Calculated properties

1. InBi in P4/nmm, (100) surface, 9.8 Å film: DFT-PBEsol work function 4.02 eV
2. bcc indium, (111) slab, 5.5 Å slab: DFT-PBE work function 4.07 eV [measured: In (tetragonal, In type, I4/mmm): work function = 4.08 eV]
3. L10 iron palladium in No. 123, (110) slab, 3.8 Å slab: AM05 work function 4.43 eV
4. delta-TiH2 in Fm-3m, (111) surface, 15.3 Å film: DFT (LDA) work function 4.63 eV
5. CoIrGeSi in No. 4, (100) slab, 13.8 Å slab: DFT-r2SCAN work function 4.60 eV
6. ordered Hf₀.₅Ti₀.₅Te₅ in No. 38, nanosheet, 2 ML: PBE+D3(BJ) work function 4.47 eV
7. copper(II) selenide in No. 194, (101̄0) slab, 6.7 Å slab: DFT (LDA) work function 5.62 eV
8. InSb3Te6, neutral Te vacancy (site 1 of 6) in a sheet, 20-atom cell: PBE+D3 (remark: doubtful) work function 4.51 eV
9. Ag₂SrAs₂ in No. 129, (100) slab, 11.0 Å slab: DFT (LDA) work function 4.35 eV
10. GaHf in No. 187, (112̄0) slab, 9.4 Å slab: DFT-PBE work function 3.18 eV
11. mercury in No. 194, (112̄0) slab, 16.2 Å slab: DFT-PBEsol work function 4.66 eV [measured: Hg (solid): work function = 4.49 eV (bulk, stated for liquid or solid)]
12. Co₂NiSi₆ in No. 71, (100) slab, 7.5 Å slab: DFT-PBEsol work function 5.07 eV
13. alpha-Pd₃Nb, (100) slab, 3.9 Å slab: DFT-PBE work function 4.86 eV
14. Ni₂RuSi₆ in No. 71, (001) slab, 11.6 Å slab: DFT-PBEsol work function 5.08 eV
15. AlRhTh in No. 189, (101̄0) slab, 18.4 Å slab: DFT (LDA) work function 3.20 eV
16. Al₄Ni₃ in No. 12, (001) slab, 13.6 Å slab: BLYP work function 3.72 eV
17. LiMg2Ag in Fm-3m, (110) surface, 11.8 Å film: DFT-PBEsol work function 3.93 eV
18. PtIrSi₂ in No. 26, (010) slab, 18.1 Å slab: optB88-vdW work function 4.79 eV
19. indium monotelluride, I(Te) defect in a sheet, 5.56% I substitution: DFT-PBE (remark: doubtful) work function 3.99 eV
20. ordered Ta₀.₅Nb₀.₅N in No. 26, (010) slab, 11.5 Å slab: DFT-PBE work function 3.87 eV
21. In₃Y, thin (111)-oriented layer, t ≈ 11 Å, outermost In atoms replaced with Tl: DFT-PBEsol work function 3.88 eV
22. ordered Sn₀.₅Ge₀.₅Sb in No. 122, (110) slab, 5.7 Å slab: DFT-r2SCAN work function 4.44 eV
23. gold, (111) slab, 7.1 Å slab: r2SCAN+D3(BJ) work function 5.19 eV [measured: work function = 5.31 eV (fcc, (111) face)]
24. Pd2Au3Ag in C2/m, (100) surface, 4.6 Å film: DFT (LDA) work function 5.79 eV